First-principles data

| crystal | symmetry | theory | remark | largest ωLO among the polar modes [cm^-1] |
|---|---|---|---|---|
| BiMg₂VO₆ | Cmcm, orthorhombic | r²SCAN | has imaginary modes | 983 |
| Ag(NH₃)Br | P2₁/m, monoclinic | r2SCAN and r2SCAN+rVV10 | - | 3503 |
| Y3AlSe6 | Cmc21 | r2SCAN and r2SCAN+rVV10 | - | 397 |
| fresnoite-type Ba₂TiGe₂O₈ | P4bm, tetragonal | r²SCAN | - | 935 |
| NaFe(SO4)2 | C2/m | r2SCAN+U and HSE06 | - | 1313 |
| CeZrF₇ | P2₁, monoclinic | r2SCAN+U and HSE06 | - | 625 |
| ZnGaON | Pca2₁, orthorhombic | r²SCAN | - | 716 |
| CaCuO₂ | Cmmm, orthorhombic | PBEsol+U | - | 589 |
| TaFeRuGa | F-43m | r²SCAN | - | 286 |
| MgHgTe₂ | P4̄m2, tetragonal | r2SCAN and r2SCAN+rVV10 | - | 277 |
| Ca₃UO₆ | P2₁/c, monoclinic | r²SCAN | - | 700 |
| CuV₃O₈ | P1̄, triclinic | PBEsol+U | - | 984 |